First-principles data

Ba3Ca (P4/mmm), (110) surface, 10.1 Å film | r²SCAN | calculated VBM–CBM gap 0.00 eV